DFT results

cubic Ba2ZrTaO6 [Fm-3m], neutral O vacancy (VO) | r2SCAN with the RPA's correction | formation energy of a neutral O vacancy including the random phase approximation correction 7.04 eV
zircon-type ScAsO4 [I41/amd], neutral O vacancy | r2SCAN with the RPA's correction | formation energy of a neutral O vacancy including the random phase approximation correction 2.97 eV